Simulation summary

We ran r²SCAN+rVV10 on one Rh atom on free-standing monolayer 1T-TiS2 with two S vacancies, one in each face and as close as they can be (remark: not checked against measurements; the empty opening is metastable; a trap on the path costs more to leave; assumes that the spin changes freely) and found that its through-sheet diffusion barrier from where the atom lands is 0.47 eV.
When the reaction C5H15N2Si* + H* → CH4 + C4H12N2Si* at a full inhibitor layer of tris(dimethylamino)(methyl)silane (bound by SiMe(NMe2)3 + H* → SiC5H15N2* + C2H7N; 1.4 per nm²) on amorphous SiO2 surface bearing 4.1 OH groups per nm² (1.45 nm² periodic slab model) is calculated with transition-state theory on rev-vdW-DF2//r²SCAN+rVV10 (remark: r2SCAN+rVV10 missed its lab check on layers' densities and losses; one patch of a glass that a learned potential made; the saddle may be that of another motion; the slab has a lower form), the Arrhenius activation energy of the forward reaction at 250 °C is 2.61 eV, the lg(k_forward/s⁻¹) at 250 °C is -11.1 and the log10 of the rate constant of the reverse reaction in s⁻¹ at 250 °C is -16.8.
We ran r²SCAN+rVV10 on rescaled rev-vdW-DF2 geometries on H out-diffusion at the Si-terminated C54-TiSi2(111) surface (axes a < b < c, 1.5 H atoms/nm², from its most stable site 2.15 to 4.3 Å deep to that up to 2.15 Å deep) (remark: not checked against measurements; the clean surface is partly reconstructed) and found that its energy barrier for the entire pathway, neglecting zero-point vibrational energy is 0.42 eV.
When gaseous Al(HCOO)Cl2 is calculated with ωB97X-D3(BJ), the permanent dipole moment is 3.37 D.
We ran transition-state theory with Eckart tunneling on PBE0-D3(BJ)//ωB97X-D3(BJ) on the gas-phase ligand-exchange reaction TiCl4 + Al(CH3)3 → Ti(CH3)Cl3 + Al(CH3)2Cl (remark: not checked against measurements; overstated, as the saddle lies below the reactants) and found that its log₁₀ of the second-order rate constant (cm³ molecule⁻¹ s⁻¹) in the infinite-pressure limit at 100 °C is -12.6, its log₁₀ of the second-order rate constant (cm³ molecule⁻¹ s⁻¹) in the infinite-pressure limit at 200 °C is -13.0, its log₁₀ of the second-order rate constant (cm³ molecule⁻¹ s⁻¹) in the infinite-pressure limit at 300 °C is -13.2 and its log₁₀ of the second-order rate constant (cm³ molecule⁻¹ s⁻¹) in the infinite-pressure limit at 400 °C is -13.3.
We ran r²SCAN+rVV10 on O-substituted wurtzite Al0.83Sc0.17N (anion-site fraction 6.25%) with compensating cation vacancies (cation-site fraction 2.08%) (fully relaxed, single Al39Sc8N45O3 SQS) and found that its cell volume normalized per cation site is 21.82 Å³, its c/a is 1.564 and its average internal parameter u is 0.3888.
We ran scalar-relativistic Hartree-Fock on an isolated pair of neutral Lu and Pt atoms (lowest electronic state found, head-on collision, by centre-of-mass energy) (remark: not checked against measurements) and found that its turning-point distance for a collision energy of 300 eV is 0.985 Å, its turning-point distance for a collision energy of 1000 eV is 0.760 Å and its turning-point distance for a collision energy of 3000 eV is 0.579 Å.
When As on Si's site in diamond cubic Si in Fd-3m (charge +1, no free-carrier scattering, 1e20 defects/cm³) is calculated with r²SCAN + T-matrix and Boltzmann transport (remark: this method missed its lab check on dopants that give free carriers), the average mass-only phonon-defect scattering rate at 1 THz is 0.080 ns⁻¹, the average mass-only phonon-defect scattering rate at 1.5 THz is 0.49 ns⁻¹, the average mass-only phonon-defect scattering rate at 2 THz is 2.1 ns⁻¹, the average mass-only phonon-defect scattering rate at 3 THz is 42 ns⁻¹, the average mass-only phonon-defect scattering rate at 4 THz is 84 ns⁻¹ and the average mass-only phonon-defect scattering rate at 6 THz is 40 ns⁻¹.